PET-MAD-S 1.6 (machine-learned potential) predicts that SnRu2SeS2 [Pc] (uniaxial strain ∥ [010]: +2%) has an E_strain of 5.054 meV/atom and an axial stress under uniaxial loading (tensile positive) of 4.513 GPa.

GGA-PBE gives ordered Si0.5Ge0.5C7 [Imm2] (+0.75% equibiaxial strain in (100)) an E_strain of 1.955 meV/atom and a mean in-plane stress σ_∥ (positive = tensile) of 5.949 GPa.

GGA-PBEsol predicts that Pd6TaSc [P4/mmm] (uniaxial strain ∥ [110]: +3%) has an E_strain of 9.862 meV/atom and an axial stress under uniaxial loading (tensile positive) of 6.490 GPa.

MACE-MPA-0 (machine-learned potential) gives HfRu2IrO8 [C2/m] (+1.2% uniaxial strain along [100]) an E_strain of 0.435 meV/atom and an axial stress under uniaxial loading (tensile positive) of 1.092 GPa.

MACE-MPA-0 (machine-learned potential) gives BaMnSb2 [I4/mmm] (+2.4% biaxial strain in the (001) plane) (remark: not the ground state) an E_strain of 6.256 meV/atom and a mean in-plane stress σ_∥ (positive = tensile) of 1.322 GPa.

r²SCAN+D3(BJ) predicts that ordered Sr0.5Ba0.5TiO3 [P4/mmm] (+2% equibiaxial strain in (001)) has an E_strain of 10.97 meV/atom and a mean in-plane stress σ_∥ (positive = tensile) of 6.913 GPa.

PET-OMAD-S (machine-learned potential) predicts that Co3NiSi8 [R-3m] (+0.5% uniaxial strain along [11-20]) has an E_strain of 0.223 meV/atom and an axial stress under uniaxial loading (tensile positive) of 1.139 GPa.

PET-OMAD-S (machine-learned potential) predicts that LiAg3O2 [Ibam] (+0.75% biaxial strain in the (001) plane) has an E_strain of 0.614 meV/atom and a mean in-plane stress σ_∥ (positive = tensile) of 0.961 GPa.

Tersoff (force field) gives 2H-gallium arsenide (-1.5% equibiaxial strain in (0001)) an E_strain of 4.501 meV/atom and a mean in-plane stress σ_∥ (positive = tensile) of -2.166 GPa.

MEAM (force field) gives CsCl-type AlPt (-0.75% equibiaxial strain in (001)) an E_strain of 0.988 meV/atom and a mean in-plane stress σ_∥ (positive = tensile) of -1.601 GPa.

SevenNet-l3i5 (machine-learned potential) gives HfFe2BaO6 [R3] (+2% equibiaxial strain in (10-10)) an E_strain of 5.256 meV/atom and a mean in-plane stress σ_∥ (positive = tensile) of 2.906 GPa.

SevenNet-0 (machine-learned potential) gives ordered Cd0.5Zn0.5Se0.75Te0.25 [Cm] (-3% equibiaxial strain in (001)) an E_strain of 8.887 meV/atom and a mean in-plane stress σ_∥ (positive = tensile) of -1.708 GPa.